Calculated properties

Ga2CrVO6 in R3
functional: r2SCAN+U
mean spins with what they induce (Cr): 3 μB
mean spins with what they induce (V): 2 μB

NbFePd₄ in Pmmm, no. 47
functional: DFT (r2SCAN)
nearest neighbours (Pd–Pd): 2.68 Å
nearest neighbours (Fe–Pd): 2.74 Å
nearest neighbours (Nb–Pd): 2.77 Å